We ran HSE06//r²SCAN+rVV10 on GaN(0001) with a mixed termination of 75% Ga–OH and 25% Ga–H<sub>2</sub>O, after Br replaces 2.9 × 10¹⁴ OH per cm² (1.05 nm² cell) (remark: a rebuilt layer, which a real surface needn't reach; the polar slab has an unscreened field; the starting surface has a lower form) and found that its change in vacuum level on surface modification, aligned to the potential in the slab interior is 0.45 eV. We ran r²SCAN+rVV10 on Cl-substituted m-ZrO<sub>2</sub>(-111), initially bare, with 0.8 O per nm² removed and 2 Cl added for each (1.33 nm² cell) and found that its change in vacuum level on surface modification, aligned to the potential in the slab interior is 0.38 eV. We ran RPBE//r²SCAN+rVV10 on Si(111), with one H on each top Si atom, after adsorbing 0.9 HF per nm² (1.15 nm² cell) (remark: a rebuilt layer, which a real surface needn't reach; r2SCAN+rVV10 missed its lab check on level shifts) and found that its change in vacuum level on surface modification, aligned to the potential in the slab interior is 0.37 eV. We ran RPBE//r²SCAN+rVV10 on 1L MoS<sub>2</sub>, fluorine-for-sulfur substitution, 2.9 atoms/nm² (1.40 nm² cell) and found that its change in vacuum level on surface modification, aligned to the potential in the slab interior is 0.12 eV. We ran HSE06//r²SCAN+rVV10 on initially bare a-Al<sub>2</sub>O<sub>3</sub> with 9.9 HCl adsorbed per nm² (1.11 nm² cell) (remark: a rebuilt layer, which a real surface needn't reach; one patch of a glass that a learned potential made) and found that its change in vacuum level on surface modification, aligned to the potential in the slab interior is 1.54 eV. When β-Si<sub>3</sub>N<sub>4</sub>(10-10) after N → 3 Cl substitution at 4.5 sites/nm² on the clean surface (1.32 nm² cell) is calculated with rev-vdW-DF2//r²SCAN+rVV10 (remark: a rebuilt layer, which a real surface needn't reach), the change in vacuum level on surface modification, aligned to the potential in the slab interior is 0.07 eV. When 4H-SiC(0001), with one H on each top Si atom, after adsorbing 4.1 HF per nm² (0.98 nm² cell) is calculated with HSE06//r²SCAN+rVV10 (remark: a rebuilt layer, which a real surface needn't reach; on the hexagonally stacked one of this polytype's two terraces; r2SCAN+rVV10 missed its lab check on level shifts), the change in vacuum level on surface modification, aligned to the potential in the slab interior is 0.45 eV. When hydroxylated β-Ga2O3(010), with 5.8 terminal OH and 5.8 bridging OH per nm², after replacing 5.8 OH per nm² by F (1.37 nm² cell) is calculated with RPBE//r²SCAN+rVV10, the change in vacuum level on surface modification, aligned to the potential in the slab interior is 1.39 eV. We ran HSE06//r²SCAN+rVV10 on initially bare anatase TiO2(101), after replacing 2.6 O per nm² by S (1.16 nm² cell) and found that its change in vacuum level on surface modification, aligned to the potential in the slab interior is 0.45 eV. We ran r²SCAN+rVV10 on AlN(10-10), with one OH on each top Al and one H on each top N, after replacing 1.1 OH per nm² by F (0.93 nm² cell) (remark: the starting surface has a lower form) and found that its change in vacuum level on surface modification, aligned to the potential in the slab interior is 0.24 eV. We ran r²SCAN+rVV10 on initially bare GaAs(110), after adsorbing 6.7 HF per nm² (1.35 nm² cell) (remark: this method missed its lab check on level shifts) and found that its change in vacuum level on surface modification, aligned to the potential in the slab interior is 1.51 eV. When fully dehydroxylated, siloxane-bridged α-quartz SiO<sub>2</sub>(0001) following uptake of 1.4 HF/nm² on the clean surface (1.44 nm² cell) is calculated with HSE06//r²SCAN+rVV10 (remark: a rebuilt layer, which a real surface needn't reach), the change in vacuum level on surface modification, aligned to the potential in the slab interior is -0.03 eV. When a rearranged form of amorphous InGaZnO4 with OH, after replacing 0.9 OH per nm² by F (1.16 nm² cell) is calculated with RPBE//r²SCAN+rVV10 (remark: one patch of a glass that a learned potential made), the change in vacuum level on surface modification, aligned to the potential in the slab interior is 0.06 eV. We ran r²SCAN+rVV10 on fluorine-terminated rutile SnO<sub>2</sub>(110) (terminal F: 4.7 nm⁻², bridging F: 4.7 nm⁻²) after O → 2 F substitution at 2.3 sites/nm² (1.29 nm² cell) (remark: a rebuilt layer, which a real surface needn't reach; sensitive to the slab's thickness) and found that its change in vacuum level on surface modification, aligned to the potential in the slab interior is 0.36 eV. We ran RPBE//r²SCAN+rVV10 on the initially bare monoclinic HfO<sub>2</sub> (-111) surface at a HBr coverage of 6.9 nm⁻² (1.31 nm² cell) (remark: a rebuilt layer, which a real surface needn't reach) and found that its change in vacuum level on surface modification, aligned to the potential in the slab interior is 1.21 eV. We ran rev-vdW-DF2//r²SCAN+rVV10 on Si<sub>0.5</sub>Ge<sub>0.5</sub>(100)-(2×1), with one H on each dimer atom, after replacing 6.5 H per nm² by F (1.23 nm² cell) (remark: a rebuilt layer, which a real surface needn't reach; one random arrangement of the alloy; r2SCAN+rVV10 missed its lab check on level shifts) and found that its change in vacuum level on surface modification, aligned to the potential in the slab interior is 1.02 eV. When F-covered InP(110) at a coverage of 5.4 F atoms/nm², starting from the clean surface (1.47 nm² cell) is calculated with rev-vdW-DF2//r²SCAN+rVV10 (remark: a rebuilt layer, which a real surface needn't reach; r2SCAN+rVV10 missed its lab check on level shifts), the change in vacuum level on surface modification, aligned to the potential in the slab interior is 0.49 eV. When HBr-covered MgO(100) (8.5 HBr/nm², initially bare) (1.41 nm² cell) is calculated with HSE06//r²SCAN+rVV10 (remark: a rebuilt layer, which a real surface needn't reach), the change in vacuum level on surface modification, aligned to the potential in the slab interior is 2.51 eV. We ran HSE06//r²SCAN+rVV10 on H/Ge(100), coverage 9.4 H nm⁻², adsorbed on the clean p(2×2) buckled-dimer reconstruction (1.28 nm² cell) (remark: a rebuilt layer, which a real surface needn't reach; r2SCAN+rVV10 missed its lab check on level shifts) and found that its change in vacuum level on surface modification, aligned to the potential in the slab interior is -0.13 eV. We ran r²SCAN+rVV10 on initially clean bixbyite In<sub>2</sub>O<sub>3</sub>(111) after adsorption of 10.1 HF/nm² (1.78 nm² cell) (remark: a rebuilt layer, which a real surface needn't reach) and found that its change in vacuum level on surface modification, aligned to the potential in the slab interior is 0.52 eV. When H-adsorbed wurtzite ZnO(10-10) (6.0 atoms/nm², initially bare) (1.34 nm² cell) is calculated with RPBE//r²SCAN+rVV10, the change in vacuum level on surface modification, aligned to the potential in the slab interior is -0.28 eV.